Formula & Space group & Theory & Remark & E$_{f}$ [eV atom⁻¹] \\
\hline
ScZrSnC & P-6m2 & PET-OMAD-S (machine-learned potential) & - & -0.82 \\
Ga$_{3}$BAsBi$_{3}$ & Cm, #8 & r2SCAN & - & 0.12 \\
Rb$_{2}$SnGeSbBi & Cm, #8 & PBEsol & - & -0.24 \\
CoIr$_{3}$Sb$_{4}$Se$_{4}$ & R3, #146 & r2SCAN & - & -0.47 \\
Sr$_{3}$Be$_{3}$SbAs$_{2}$H$_{3}$ & R3, #146 & PBEsol+D3(BJ) & doubtful: it includes the strain energy of another functional's geometry & -0.73 \\
Ag$_{2}$InGa & P4/mmm, #123 & SevenNet-l3i5 (machine-learned potential) & - & 0.02 \\
Pd4SiGe3 & Pmm2 & SevenNet-l3i5 (machine-learned potential) & - & 0.32 \\
Sr2MgAs2 & Cmc21 & MACE-MPA-0 (machine-learned potential) & - & -1.06 \\
BaMgCu$_{2}$P$_{2}$ & P-3m1, #164 & AM05 & doubtful: it includes the strain energy of another functional's geometry & -0.61 \\
Y$_{7}$ScO$_{4}$ & C2, #5 & LDA & doubtful: it includes the strain energy of another functional's geometry & -2.19 \\
n = 2 Ruddlesden–Popper Ba$_{3}$Hf$_{2}$S$_{7}$ & - & r2SCAN & - & -2.22 \\
CsHgF & P4/nmm, #129 & PBEsol & - & -1.69 \\
Pb4SiGe3 & Pmm2 & SevenNet-l3i5 (machine-learned potential) & doubtful: it relaxed to a cell whose proportions differ from the given one's by over 8% & 0.17 \\
Ag$_{2}$Si & R-3m, #166 & HSE06 & - & 0.23 \\
V$_{3}$W$_{2}$ & I4/mmm, #139 & HSE06 & - & -0.07 \\
Be$_{2}$Ti & P6/mmm, #191 & MS-B86bl & - & -0.17 \\